The (101) surface of Ca4PtAu (P4/mmm) (12.1 Å film) was studied in PET-OMat-S (machine-learned potential), where its γ_surf equals 0.40 J m-2.